Simulation summary

BaLa$_2$FeS$_5$ (space group #140), Cr replacing Fe, sublattice concentration 1/4 by r2SCAN => energy of substitution -0.28 eV
Pt2CuAl (space group P4/mmm), Rh substituting for Pt, 1 in 16 by PBEsol => energy of substitution 0.39 eV
LaCuIrGe2 (space group I-4m2), Co substituting for Ir, 1 in 5 by vdW-DF-C09 (remark: doubtful: it includes the strain energy of another functional's geometry) => energy of substitution 0.29 eV
zinc-blende CdTe (space group F-43m), Mo substituting for Cd, 1 in 16 by vdW-DF-C09 (remark: doubtful: it includes the strain energy of another functional's geometry) => energy of substitution 3.67 eV
ordered Sn$_{0.1875}$Ge$_{0.8125}$ (space group #8), Tl replacing Sn (site 3 of 3), sublattice concentration 1/6 by HSE06 (remark: doubtful: it includes the strain energy of another functional's geometry) => energy of substitution 1.12 eV
NbW$_4$CN$_4$ (space group #156), B replacing N (site 2 of 4), sublattice concentration 1/16 by PBEsol => energy of substitution -1.22 eV
Si$_8$C$_7$Ge (space group #38), B replacing C (site 1 of 4), sublattice concentration 1/14 by BEEF-vdW => energy of substitution 1.00 eV
ordered Hg$_{0.75}$Zn$_{0.25}$S$_{0.5}$Se$_{0.5}$ (space group #25), As replacing Se, sublattice concentration 1/8 by PBEsol => energy of substitution 1.35 eV
BaZrGeO$_5$ (space group #15), Sb replacing Ge, sublattice concentration 1/4 by HSE06 => energy of substitution 2.99 eV
AlB$_2$ (aluminium diboride) (space group #191), Ge replacing Al, sublattice concentration 1/8 by SevenNet-0 (machine-learned potential) => energy of substitution 2.58 eV
W$_5$Si$_3$ (pentatungsten trisilicide) (space group #15), In replacing W (6-fold site), sublattice concentration 1/20 by r2SCAN+SOC (remark: doubtful: it includes the strain energy of another functional's geometry) => energy of substitution 3.10 eV
NaAgIn$_2$Te$_4$ (space group #82), Pb replacing Ag, sublattice concentration 1/4 by r2SCAN => energy of substitution 0.79 eV